Calculated properties

With HSE06, we obtain for a Si vacancy near the SiO₂/Si₀.₅Ge₀.₅(001) interface (Si₀.₅Ge₀.₅ strained to Si) (0.6 Å from interface 1 in a-SiO₂, coordinated by 1 Ge, 2 O and 1 Si) (remark: one site in one model; its rebonding leaves an atom further out short of a bond) a spin-only total magnetic moment of the supercell, charge state -2 of 0.00 μ_B and a shortest Si-Ge distance across the vacancy in charge state -2 of 2.48 Å.

Calculations on Se-site W in free-standing 2H-MoSe₂ single layer with HSE06 (remark: such sites, shapes and spins missed their lab check) yield a net magnetic moment from spin at q = +2 of 0.0 μ_B, a nearest-neighbour W–Mo distance in charge state +2 of 2.45 Å, a q_Bader(W), charge state +2 of 0.54 e, a net magnetic moment from spin at q = +1 of 1 μ_B, a nearest-neighbour W–Mo distance in charge state +1 of 2.50 Å and a q_Bader(W), charge state +1 of 0.53 e.